crystal & symmetry & functional & hole mass (harmonic mean over directions) [m_e] \\
\hline
IrInS & #31 & r2SCAN & 0.567 \\